Computed values

L12 Sn3La; AM05; density of states within about 0.2 eV of the Fermi energy: 0.580 states/eV per atom
TiTa2C3 (titanium tantalum carbide) [#164], keeping the HfTa2C3 lattice; rev-vdW-DF2; density of states within about 0.2 eV of the Fermi energy: 0.337 states/eV per atom